| compound | space group | case | method | result |
|---|---|---|---|---|
| BaLaAgTe3 | Cmcm | (010) surface, ending in Ba over 2 Te | r2SCAN+rVV10 | outward displacement of the outermost Ba atoms relative to the slab centre -0.67 angstrom |
| eta carbide (Fe$_{2}$C) | - | (101) facet, Fe-terminated, with C beneath | r2SCAN | outward displacement of the outermost Fe atoms relative to the slab centre -0.29 angstrom |
| (100)-oriented GdFeO3-type BiRhO$_{3}$ surface | - | terminated by 2 O, with Bi beneath | r2SCAN | outward displacement of the outermost O atoms relative to the slab centre -0.14 angstrom |
| (010)-oriented Pr(HPO$_{3}$)(H$_{2}$PO$_{2}$)·2H$_{2}$O surface | P2$_{1}$2$_{1}$2$_{1}$ | HO-terminated, with H beneath | r2SCAN+rVV10 | outward displacement of the outermost H atoms relative to the slab centre -0.46 angstrom; outward displacement of the outermost O atoms relative to the slab centre -0.17 angstrom |
| (210)-oriented BaGaAlSe$_{4}$ surface | P4/nbm | terminated by BaSe (out of BaGaAlSe$_{2}$), with Se, GaAlSe (out of BaGaAlSe$_{2}$) and Se beneath | r2SCAN+rVV10 | outward displacement of the outermost Se atoms relative to the slab centre -0.01 angstrom; outward displacement of the outermost Ba atoms relative to the slab centre -0.50 angstrom |
| (111)-oriented ZnIr$_{2}$S$_{4}$ surface | Fd$\bar{3}$m | terminated by a half layer of Ir, with Zn beneath | r2SCAN | outward displacement of the outermost Ir atoms relative to the slab centre -0.19 angstrom |
| (101)-oriented orthorhombic palladium monogermanide surface | - | Ge-terminated, with Ge and 2 Pd beneath | r2SCAN | outward displacement of the outermost Ge atoms relative to the slab centre -0.10 angstrom |
| GaCrNbO6 | P42nm | (100) surface, ending in 3 O over GaCrNb | r2SCAN | outward displacement of the outermost O atoms relative to the slab centre 0.08 angstrom |
| (10$\bar{1}$1)-oriented silica surface | P6$_{2}$22 | O-terminated, with Si beneath | r2SCAN | outward displacement of the outermost O atoms relative to the slab centre -0.37 angstrom |
| phosphophyllite (Zn$_{2}$Fe(PO$_{4}$)$_{2}$·4H$_{2}$O) | - | (10$\bar{1}$) facet, H-terminated, with a half layer of H and H beneath | r2SCAN+U | outward displacement of the outermost H atoms relative to the slab centre -0.95 angstrom |
| Ga2GeO5 | Pnnm | (110) surface, ending in 2 O over half a plane of Ga2Ge2O2 and O | r2SCAN | outward displacement of the outermost O atoms relative to the slab centre -0.09 angstrom |
| (110)-oriented CuBSe$_{2}$ surface | C2/m | terminated by a half layer of Cu, with Se beneath | r2SCAN | outward displacement of the outermost Cu atoms relative to the slab centre -1.18 angstrom |